Simulation summary

amorphous Al54K30B8Si8 oxide | r2SCAN meta-GGA (remark: a learned potential made the glass) | static relative permittivity ε$_r$ 6.49
amorphous Si95Mg5 oxynitride with 17% N | r2SCAN meta-GGA (remark: a learned potential made the glass) | static relative permittivity ε$_r$ 5.04
amorphous Na/B-doped SiO$_2$ (10 cation % Na and 8 cation % B) | r2SCAN meta-GGA (remark: a learned potential made the glass) | static relative permittivity ε$_r$ 4.45
a-Zr$_{19.1}$Nb$_{12.2}$O$_{68.7}$ | r2SCAN meta-GGA (remark: a learned potential made the glass) | static relative permittivity ε$_r$ 23.9
a-Ta$_{16.8}$Hf$_{13.7}$O$_{69.5}$ | r2SCAN meta-GGA (remark: a learned potential made the glass) | static relative permittivity ε$_r$ 18.6
a-Si$_{29.2}$Ca$_{8.3}$Ba$_{6.1}$O$_{23.7}$N$_{32.7}$ | r2SCAN meta-GGA (remark: a learned potential made the glass) | static relative permittivity ε$_r$ 9.72
a-Si$_{20.8}$B$_{15.1}$O$_{64.2}$ | r2SCAN meta-GGA (remark: a learned potential made the glass) | static relative permittivity ε$_r$ 3.72
amorphous Si62Al25P13 oxide | r2SCAN meta-GGA (remark: a learned potential made the glass) | static relative permittivity ε$_r$ 4.07
a-Si$_{27.2}$Al$_{11.7}$O$_{39.8}$N$_{21.4}$ | r2SCAN meta-GGA (remark: a learned potential made the glass) | static relative permittivity ε$_r$ 6.69
a-Zn$_{21.5}$Ge$_{12.1}$Sn$_{6.9}$O$_{59.5}$ | r2SCAN meta-GGA (remark: a learned potential made the glass) | static relative permittivity ε$_r$ 11.7
a-Si$_{16.7}$B$_{13.8}$Na$_{10.2}$O$_{59.3}$ | r2SCAN meta-GGA (remark: a learned potential made the glass) | static relative permittivity ε$_r$ 5.17
a-Hf$_{22.9}$Zr$_{6.2}$Nb$_{3.6}$O$_{67.3}$ | r2SCAN meta-GGA (remark: a learned potential made the glass) | static relative permittivity ε$_r$ 22.2
a-Hf$_{14.4}$Ta$_{11.9}$Si$_5$O$_{68.7}$ | r2SCAN meta-GGA (remark: a learned potential made the glass) | static relative permittivity ε$_r$ 15.3
a-Si$_{19.5}$Al$_{16.6}$O$_{63.9}$ | r2SCAN meta-GGA (remark: a learned potential made the glass) | static relative permittivity ε$_r$ 5.62
a-Si$_{40.7}$O$_{14.8}$N$_{44.4}$ | r2SCAN meta-GGA (remark: a learned potential made the glass) | static relative permittivity ε$_r$ 7.36
amorphous silver-germanium-antimony-selenium (7 at.% Ag, 7 at.% Ge, 25 at.% Sb and 61 at.% Se) | r2SCAN meta-GGA (remark: a learned potential made the glass) | static relative permittivity ε$_r$ 22.4
a-Ti$_{19.4}$Pb$_{13.6}$Bi$_{5.8}$O$_{61.2}$ | r2SCAN meta-GGA (remark: a learned potential made the glass) | static relative permittivity ε$_r$ 29.5
a-Si$_{20.7}$B$_{10.3}$P$_{3.4}$O$_{65.5}$ | r2SCAN meta-GGA (remark: a learned potential made the glass) | static relative permittivity ε$_r$ 3.88
amorphous Si oxynitride with 90% N | r2SCAN meta-GGA (remark: a learned potential made the glass) | static relative permittivity ε$_r$ 8.12
amorphous arsenic-tellurium-selenium (6 at.% As, 36 at.% Te and 58 at.% Se) | r2SCAN meta-GGA (remark: a learned potential made the glass) | static relative permittivity ε$_r$ 20.3
amorphous Zn74W20In6 oxide | r2SCAN meta-GGA (remark: a learned potential made the glass) | static relative permittivity ε$_r$ 13.7
amorphous gallium-germanium-selenium (26 at.% Ga, 12 at.% Ge and 62 at.% Se) | r2SCAN meta-GGA (remark: a learned potential made the glass) | static relative permittivity ε$_r$ 10.4
a-Si$_{29.3}$Y$_{9.8}$O$_{36.6}$N$_{24.4}$ | r2SCAN meta-GGA (remark: a learned potential made the glass) | static relative permittivity ε$_r$ 8.89
a-B$_{15.4}$Ca$_{13.8}$Si$_{11.3}$O$_{59.5}$ | r2SCAN meta-GGA (remark: a learned potential made the glass) | static relative permittivity ε$_r$ 7.77